Simulation summary

* MgScTiS4 (space group Imma, orthorhombic), hafnium at the titanium position, 1 in 4: DFT (PBEsol) substitution energy -0.64 eV
* In4Ga3P2As5 (space group R3m, rhombohedral), neutral arsenic-site vacancy (site 1 of 5), 42-atom cell: DFT (PBEsol) (remark: doubtful: the moment doesn't fit the electron count, so bands are partly filled on this k-mesh) total magnetic moment per cell 0.750 Bohr magnetons, largest local spin magnetic moment μ_spin 0.065 Bohr magnetons
* W2Ru2CuNi3 (space group Fmmm, orthorhombic): MACE-MPA-0 (machine-learned potential) mean atomic volume 12.9 Å3/atom
* Cs2Ga2As2O, (110) thin film, about 8 Å thick (on the ordered crystal's own axes): HISS E_vac − E_CBM 1.36 eV
* Pt2Al3 (space group P-3m1, trigonal), neutral platinum-site vacancy, 45-atom cell: DFT (r2SCAN) average outward relaxation of the first-neighbor shell around the defect -0.013 Å, maximum host-atom displacement 0.098 Å
* CdSbO2Cl(110) surface (space group P2_1/m, monoclinic), 13.2 Å film: r2SCAN+rVV10 VBM depth below vacuum 6.48 eV
* Sr2Ir4ZnSn3 (space group P-4m2, tetragonal), neutral strontium-site vacancy, 30-atom cell, from the pure elements: AM05 (remark: doubtful: it includes the strain energy of another functional's geometry) ΔEf 3.72 eV
* NaNiAsO4 (space group P-1, triclinic), neutral arsenic-site vacancy, 42-atom cell: DFT (PBEsol) (remark: doubtful: the moment doesn't fit the electron count, so bands are partly filled on this k-mesh) total magnetic moment per cell 12.79 Bohr magnetons, largest local spin magnetic moment μ_spin 1.590 Bohr magnetons